Computed values

With rigid-ion Morse (force field), we obtain for α-lithium aluminium oxide (uniaxial strain ∥ [11̄00]: +2.4%) a strain energy E_s of 4.734 meV per atom and a tension-positive uniaxial stress of 7.820 GPa. With rev-vdW-DF2, we obtain for monoclinic TiGeO₄ (P2₁/c, No. 14) (uniaxial strain ∥ [100]: -3%) a strain energy E_s of 5.756 meV per atom and a tension-positive uniaxial stress of -6.071 GPa. Calculations on tetragonal In₂PAs (P4̄m2, No. 115) (+1% biaxial strain parallel to (110)) with GFN1-xTB (tight binding) yield a strain energy E_s of 1.015 meV per atom and a mean in-plane stress (negative in compression) of 0.591 GPa. Calculations on RbLaAsCl (R3m) (+1% biaxial strain in the (0001) plane) with PBE+D3(BJ) yield a strain energy E_s of 1.238 meV per atom and a mean in-plane stress (negative in compression) of 0.587 GPa.